DFT results

RPBE//rev-vdW-DF2 predicts that the bond scission of adsorbed BI3 that gives BI2* and I* on molybdenum (111) (remark: no saddle was found on the path; a reactant or product has no intact minimum; further bonds break past the saddle; the top lies below the separated reactants or products) has an energy barrier of the proposed pathway from the adsorbed reactant of -0.01 eV and a maximum energy along the proposed reaction path, relative to the gas-phase reactant of -0.93 eV.
r²SCAN+rVV10//rev-vdW-DF2 predicts that the reaction O2* → 2 O* on Ru(0001) precovered with 2.9 tmm per nm² (1.02 nm² cell, tmm: trimethylenemethane) (remark: the same calculation in rev-vdW-DF2 missed its lab check on clean surfaces' barriers; an adsorbed state may be short-lived; no saddle, as the path falls straight to the products; the top lies below the separated reactants or products) has an energy barrier of the proposed pathway from the adsorbed reactant of -0.10 eV.